Calculated properties

formula  system  theory  remark  result
the gas-phase reaction BiEt2 → BiEt + Et  -  r2SCAN-D4//PBE0-D3(BJ)  not checked against measurements  enthalpy of bond dissociation at 298 K 135.1 kJ/mol
gas-phase reaction InMe2(NC4H8) → InMe2 + NC4H8  NC4H8: pyrrolidino  CCSD(T)//PBE0-D3(BJ)  not checked against measurements  enthalpy of bond dissociation at 298 K 266.5 kJ/mol
gas-phase reaction GeCpCl3 → GeCpCl2 + Cl  -  r2SCAN-D4//PBE0-D3(BJ)  -  enthalpy of bond dissociation at 298 K 370.3 kJ/mol
gas-phase reaction Ga(acac)3 → Ga(acac)2 + acac  acac: acetylacetonato  PBE0-D3(BJ)  not checked against measurements  enthalpy of bond dissociation at 298 K 376.7 kJ/mol; molar reaction entropy Δ_rS_m at 298 K and 1 bar 209 J/(mol K)
the gas-phase reaction CuCp(NH3) → CuCp + NH3  -  CCSD(T)//PBE0-D3(BJ)  -  enthalpy of bond dissociation at 298 K 158.0 kJ/mol
the gas-phase reaction SiMe(OH)3 → SiMe(OH)2 + OH  -  CCSD(T)//PBE0-D3(BJ)  not checked against measurements  enthalpy of bond dissociation at 298 K 569.5 kJ/mol
gas-phase reaction Ni(CO)3(PEt3) → Ni(CO)3 + PEt3  -  CCSD(T)//PBE0-D3(BJ)  the program warned about an electronic state  enthalpy of bond dissociation at 298 K 163.0 kJ/mol
gas-phase reaction GeF3Cl → GeF2Cl + F  -  PBE0-D3(BJ)  -  enthalpy of bond dissociation at 298 K 493.5 kJ/mol; molar reaction entropy Δ_rS_m at 298 K and 1 bar 154 J/(mol K)
gas-phase reaction MoF(OH)4 → Mo(OH)4 + F  -  ωB97M-V//PBE0-D3(BJ)  -  enthalpy of bond dissociation at 298 K 443.0 kJ/mol; Gibbs free energy of reaction at 298 K and 1 bar 396 kJ/mol; Gibbs free energy of reaction at 500 K and 1 bar 365 kJ/mol; Gibbs free energy of reaction at 700 K and 1 bar 334 kJ/mol
the gas-phase reaction ReI5 → ReI4 + I  -  ωB97M(2)//PBE0-D3(BJ)  a ground state's spin is unsure  enthalpy of bond dissociation at 298 K 146.6 kJ/mol
gas-phase reaction WCl4(OH)2 → WCl4(OH) + OH  -  PBE0-D3(BJ)  not checked against measurements  enthalpy of bond dissociation at 298 K 283.8 kJ/mol; molar reaction entropy Δ_rS_m at 298 K and 1 bar 172 J/(mol K)
gas-phase reaction SiF3(OSiH3) → SiF3 + OSiH3  -  ωB97M(2)//PBE0-D3(BJ)  not checked against measurements  enthalpy of bond dissociation at 298 K 599.4 kJ/mol
gas-phase reaction NiCl2(tmeda) → NiCl2 + tmeda  tmeda: tetramethylethylenediamine  r2SCAN-D4//PBE0-D3(BJ)  not checked against measurements  enthalpy of bond dissociation at 298 K 224.0 kJ/mol
gas-phase reaction La(iBu)3 → La(iBu)2 + iBu  -  ωB97M-V//PBE0-D3(BJ)  not checked against measurements  enthalpy of bond dissociation at 298 K 288.6 kJ/mol; Gibbs free energy of reaction at 298 K and 1 bar 226 kJ/mol; Gibbs free energy of reaction at 500 K and 1 bar 180 kJ/mol; Gibbs free energy of reaction at 700 K and 1 bar 134 kJ/mol
gas-phase reaction Fe(MeCp)2 → Fe(MeCp) + MeCp  -  CCSD(T)//PBE0-D3(BJ)  not checked against measurements; a ground state's spin is unsure; a large T1 diagnostic  enthalpy of bond dissociation at 298 K 492.1 kJ/mol
the gas-phase reaction Ir(Me-amd)(chd) → Ir(Me-amd) + chd  Me-amd: N,N'-dimethylacetamidinato, chd: 1,3-cyclohexadiene  r2SCAN-D4//PBE0-D3(BJ)  not checked against measurements  enthalpy of bond dissociation at 298 K 416.2 kJ/mol